Calculated properties

compound	space group	system	theory	result	expt.
Fr2NaLiSe2	P-4m2	-1.5% uniaxial strain along [100]	HSE06	optical absorption threshold at 10 per micron 3.911 eV; reflectivity R(λ = 589 nm) 13.14 %; n(589 nm) 2.137; extinction coefficient at 589 nm 0.000; n(193 nm) 1.710; extinction coefficient at 193 nm 1.489	-
Cs₂CAs₂	I4/mmm	-	HSE06	optical absorption threshold at 10 per micron 2.314 eV; reflectivity R(λ = 589 nm) 20.52 %; n(589 nm) 2.656; extinction coefficient at 589 nm 0.013; n(193 nm) 1.331; extinction coefficient at 193 nm 0.935	-
NaLi₂AcP₂	P3̄m1	+1.6% uniaxial deformation along [0001]	WC	optical absorption threshold at 10 per micron 1.419 eV; reflectivity R(λ = 589 nm) 37.01 %; n(589 nm) 3.553; extinction coefficient at 589 nm 1.353; n(193 nm) 1.014; extinction coefficient at 193 nm 2.213	-
Sr₂ZnPAs	Cmc2₁	at a pressure of 4 GPa	PBEsol	optical absorption threshold at 10 per micron 1.841 eV; reflectivity R(λ = 589 nm) 40.02 %; n(589 nm) 4.282; extinction coefficient at 589 nm 0.810; n(193 nm) 1.288; extinction coefficient at 193 nm 1.908	-
Zr₂SOH₂Br₂	Pm	shear strain of +3.6% between the [100] and [010] directions	DD-r2SCANH	optical absorption threshold at 10 per micron 3.973 eV; reflectivity R(λ = 589 nm) 18.05 %; n(589 nm) 2.477; extinction coefficient at 589 nm 0.000; n(193 nm) 2.696; extinction coefficient at 193 nm 1.550	-
ordered Hf₂Zr₀.₅Ti₀.₅N₂O₃	Cm	-	HSE06	optical absorption threshold at 10 per micron 3.811 eV; reflectivity R(λ = 589 nm) 16.00 %; n(589 nm) 2.333; extinction coefficient at 589 nm 0.000; n(193 nm) 2.534; extinction coefficient at 193 nm 1.082	-
anatase TiO2	I41/amd	-1.5% uniaxial strain along [100]	r²SCAN	optical absorption threshold at 10 per micron 3.382 eV; n(589 nm) 2.627; extinction coefficient at 589 nm 0.000; n(193 nm) 1.908	unstrained TiO2 (anatase, I41/amd): refractive index = 2.52 (powder, pigment)
SiI₄	I4̄3m	-	HSE06+D3	optical absorption threshold at 10 per micron 4.554 eV; reflectivity R(λ = 589 nm) 8.776 %; n(589 nm) 1.842; extinction coefficient at 589 nm 0.000; n(193 nm) 2.672; extinction coefficient at 193 nm 1.064	-